Simulation summary

crystal; system; functional; remark; result
hydroxyl-covered α-Al2O3(0001) surface bearing 15.3 bridging OH groups nm⁻²; "reaction O-MoF5* + H2O → O-MoF4(OH)* + HF (co-reactant's ligand exchange; following O-H* + MoF6 → O-MoF5* + HF; the grafted Mo is bonded to one O of the surface), 1.37 nm² supercell"; transition-state theory on RPBE//r2SCAN+rVV10; "r2SCAN+rVV10 missed its lab check on barriers; the saddle may be that of another motion"; "log10(k/s⁻¹) from the adsorbed state at 300 °C -0.8; log10(k/s⁻¹) from the adsorbed state at 400 °C 0.8"
elementary step CH3C(CH)CH2* + O* → CH3C(CH)CH* + OH* on W(110); -; harmonic transition-state theory on r2SCAN+rVV10//rev-vdW-DF2; the same calculation in rev-vdW-DF2 missed its lab check on barriers; "log10 of the forward rate coefficient in s⁻¹ per surface site at 200 °C, for unit coverages of the reactants -0.7; log10 of the forward rate coefficient in s⁻¹ per surface site at 300 °C, for unit coverages of the reactants 1.7; log10 of the forward rate coefficient in s⁻¹ per surface site at 400 °C, for unit coverages of the reactants 3.4; log10 of the reverse rate constant in s⁻¹ at 300 °C, per site at unit coverages 7.9"
Sc replacing Al at the 180° (10-10) DW in wurtzite-phase AlN; zigzag-type IDB*, defect charge state 0, defect coverage of one per 93 Å² of wall, planar wall displacement; HSE06 on r2SCAN+rVV10 geometries; not checked against measurements; "domain-wall step barrier through the defect, easier direction 3.044 eV; Eb (wall step through the defect, harder direction) 3.161 eV; overall barrier to wall passage through the defect, lower-barrier direction 3.150 eV; overall DW propagation barrier across the defect site (harder direction) 3.167 eV; Eb of the pristine domain wall (same wall area) 3.071 eV"
InGaZnO4 in a low-density amorphous state at 4.75 g/cm³; O atom (neighbours Zn at 1.83 Å (which has 3 O), Zn at 1.94 Å (4 O), In at 2.03 Å (5 O)), defect-free, melt-quenched sample 2, broadened by 1 eV, energy scale aligned to the experimental peak of ZnO; r2SCAN with a full core hole; "not checked against measurements; a learned potential made the glass"; "X-ray absorption cross-section σ at O K-edge peak 1 of 2 0.77 Mb; maximum cross-section σ_max of O K-edge absorption peak 2 of 2 0.84 Mb"